In₃Te(101̄4) slab (space group R3̄m) by r2SCAN+rVV10 → work function 4.0 eV
Ni₃CuBe₂(102) slab (space group P4/mmm), no spin by r2SCAN+rVV10 → work function 4.8 eV
Sc₃Se₂S₂(201) slab (space group C2/m) by DFT (r2SCAN) → work function 4.1 eV
Nb₃Ga₂(221) slab (space group P4/mbm) by DFT (r2SCAN) → work function 4.4 eV
tin ditelluride (SnTe₂) (space group P3̄m1), (011̄3)-oriented surface by DFT (r2SCAN) → work function 5.3 eV
NdFeGe₂(111) slab (space group P2₁/m), no spin by DFT (LDA) → work function 4.2 eV
Li₃Ni₄Ge₂(0001) slab (space group P3̄m1) by DFT (r2SCAN) → work function 2.6 eV
RuIr₃(213) slab (space group I4/mmm) by DFT (r2SCAN) → work function 5.0 eV
Sc₃As₂S(103) slab (space group Immm) by r2SCAN+rVV10 → work function 3.5 eV
TaW (space group Pm-3m), (110) surface by DFT (r2SCAN) → work function 4.8 eV
Ca₂Au₃Ga₂(112) slab (space group Cmcm) by DFT-PBEsol → work function 3.7 eV
RbBi₂(331) slab (space group Fd3̄m) by r2SCAN+rVV10 → work function 3.0 eV
Co₃Al₂B₂(111) slab (space group Cmmm) by DFT (r2SCAN) → work function 4.9 eV
Cu2ZnMnTe4 (space group I-42m), (100) surface by DFT (r2SCAN) → work function 5.3 eV
Fe6Ga2B (space group P-62m), (10-10) surface by DFT (r2SCAN) → work function 4.6 eV
LaAgIn₅(001) slab (space group P4/mmm) by r2SCAN+rVV10 → work function 4.1 eV
MoCr₃(130) slab (space group Cmcm) by DFT (r2SCAN) → work function 4.1 eV
Ba₃Al₃Si₂(010) slab (space group Cmcm) by DFT (r2SCAN) → work function 2.6 eV
CaIrIn₄(001) slab (space group Pmma) by DFT (r2SCAN) → work function 3.5 eV
T2-Nb₅SiB₂(310) slab by DFT (r2SCAN) → work function 4.2 eV
Sc₂GeS(001) slab (space group I4₁/amd) by DFT (r2SCAN) → work function 4.2 eV
HfRe(310) slab (space group Pm3̄m) by DFT (r2SCAN) → work function 3.7 eV
Fe₂Pd₅(511̄) slab (space group C2/c) by DFT (r2SCAN) → work function 4.7 eV
Fe₈Al₂Ge(010) slab (space group C2/m) by DFT (r2SCAN) → work function 4.7 eV